Computed values

At the PET-OMat-S (machine-learned potential) level, VPd2Ag [Fmmm] shows a formation enthalpy of -0.09 eV per atom. According to rVV10, monoclinic AgNCO [P21/m] has a mean nearest-neighbour distance of O of 1.198 Å.